Calculations on weberite-type La3TaO7 [Cmcm] (+0.5% [100] uniaxial strain) with evGW0@r2SCAN yield a calculated band gap of 5.7 eV. Experimentally, unstrained La3TaO7 (orthorhombic weberite, Cmcm) has a band gap of 4.6 eV.
With BLYP, we obtain for Ta2W3IrAl2 [P4mm] a density of states within about 0.2 eV of the Fermi level of 0.637 states/eV per atom.
With HSE06, we obtain for L12 TiPt3 [Pm-3m] (pressure: 8 GPa) (remark: without LO-TO splitting) a highest zone-center phonon frequency of 187 cm⁻¹.
With r2SCAN+rVV10, we obtain for Rb3TeH [Pm-3m] a volume of 34 Å³ per atom.